Computed values

Calculations on MgCdSeS (P1) with rev-vdW-DF2 (remark: doubtful: it includes the strain energy of another functional's geometry) yield a formation energy per atom of -0.98 eV atom⁻¹.

With MS2, we obtain for La<sub>6</sub>As<sub>2</sub>PSb<sub>3</sub> (C2/m) (remark: doubtful: it includes the strain energy of another functional's geometry) a formation energy per atom of -1.46 eV atom⁻¹.

With PET-MAD-S 1.6 (machine-learned potential), we obtain for Na<sub>4</sub>GaCl<sub>5</sub> (C2/m) a formation energy per atom of -1.81 eV atom⁻¹.

With PBEsol+SOC, we obtain for FrBa<sub>2</sub>F<sub>5</sub> (I4/mmm) (remark: doubtful: it includes the strain energy of another functional's geometry) a formation energy per atom of -3.44 eV atom⁻¹.

Calculations on CdGa<sub>4</sub>As<sub>4</sub>Se (R3m) with PET-OMat-S+D3(BJ) (machine-learned potential) yield a formation energy per atom of -0.32 eV atom⁻¹.

With r2SCAN+D3(BJ)-ATM, we obtain for KLiB2O4 (I-4) a formation energy per atom of -2.27 eV atom⁻¹.

With PBEsol, we obtain for CsCaP (P-62m) a formation energy per atom of -0.22 eV atom⁻¹.

With rVV10, we obtain for Ta<sub>2</sub>AgCu (P4mm) (remark: doubtful: it includes the strain energy of another functional's geometry) a formation energy per atom of 0.25 eV atom⁻¹.

With N12, we obtain for Zr2RuAl3 (R-3m) a formation energy per atom of -0.61 eV atom⁻¹.

With PBEsol, we obtain for Ag<sub>3</sub>CuS<sub>2</sub> (R-3m) a formation energy per atom of 0.01 eV atom⁻¹.

With PBEsol, we obtain for Hf2SnSiO8 (I-4m2) a formation energy per atom of -2.86 eV atom⁻¹.

Calculations on Ga<sub>3</sub>Al<sub>4</sub>N<sub>7</sub> (R3m) with OFR2 (remark: doubtful: it includes the strain energy of another functional's geometry) yield a formation energy per atom of -1.17 eV atom⁻¹.